According to r2SCAN+rVV10, ClF$_{7}$Kr in P2$_{1}$2$_{1}$2$_{1}$ has an atomic volume of 15.4 A^3/atom.
According to r2SCAN+rVV10, ZnBe2S3 in C2 has an atomic volume of 15.9 A^3/atom.